Simulation summary

zinc-blende GaP(1 1 0) slab, 9.7 Å thin film by PET-OMat-S+D3(BJ) (machine-learned potential) -> surface energy 1.03 J/m^2; vs experimental value: surface energy 1.9 J/m² (zinc-blende, (110) face)
InGa$_{2}$As$_{3}$(1 0 0) slab in Imm2, 6.1 Å thin film by GGA-PBE -> surface energy 0.54 J/m^2
HfPtSi2 in Pmn21, (100) surface, 4.1 Å film by PET-OMAD-S (machine-learned potential) -> surface energy 1.38 J/m^2
Ba$_{2}$SrPt$_{3}$Sb$_{3}$(10$\bar{1}$0) slab in R32, 9.1 Å thin film by optB88-vdW (remark: doubtful: it includes the strain energy of another functional's geometry) -> surface energy 0.85 J/m^2